4H-Ge (P63/mmc), Si substituting for Ge (site 2 of 2), 1 in 32
functional: DFT (r2SCAN)
lattice constant a: 3.999 Å
c lattice constant: 13.11 Å
average distance from the dopant site to its 4 nearest neighbors: 2.421 Å
volume change per atom: -0.437 %

InAl2P2As (P3m1)
functional: DFT-PBEsol
lattice constant a: 4.013 Å
c lattice constant: 9.816 Å
ρ: 3.707 g/cm^3
mean nearest-neighbor separation: 2.401 Å
closest atom–atom distance: 2.353 Å

silicon carbide (P63/mmc)
functional: DFT-PBEsol
lattice constant a: 2.859 Å
c lattice constant: 4.744 Å
ρ: 3.965 g/cm^3
mean nearest-neighbor separation: 2.033 Å
closest atom–atom distance: 2.033 Å
lab value: SiC (phase not stated): density = 3200 kg/m³ (filament)

BST50 (Amm2), phosphorus substituting for oxygen (P_{O}) (site 3 of 3), dopant: P, 4.17%
functional: DFT-PBE
lattice constant a: 8.375 Å
b-axis length: 5.676 Å
c lattice constant: 5.709 Å
average distance from the dopant site to its 2 nearest neighbors: 2.393 Å
volume change per atom: 5.138 %

Nb2CSn MAX phase, antimony substituting for tin (Sb_{Sn}), dopant: Sb, 25%
functional: DFT (r2SCAN)
lattice constant a: 3.291 Å
c lattice constant: 13.58 Å
average distance from the dopant site to its 12 nearest neighbors: 3.097 Å
volume change per atom: 0.205 %

Ba2 O6 Sn1 Zr1 (P4/mmm), niobium substituting for zirconium (Nb_{Zr}), 1 of 4 replaced
functional: DFT (r2SCAN)
lattice constant a: 4.177 Å
c lattice constant: 8.345 Å
average distance from the dopant site to its 6 nearest neighbors: 2.013 Å
volume change per atom: 0.284 %

C3 Nb1 Ta1 Ti1 (P3m1)
functional: DFT-PBE
lattice constant a: 3.140 Å
c lattice constant: 7.663 Å

C1 Hf2 N1 (R-3m), zirconium substituting for hafnium (Zr_{Hf}) (next to 3 C and 3 N), dopant: Zr, 25%
functional: DFT-PBEsol
lattice constant a: 3.234 Å
c lattice constant: 31.60 Å
average distance from the dopant site to its 6 nearest neighbors: 2.311 Å
volume change per atom: 1.100 %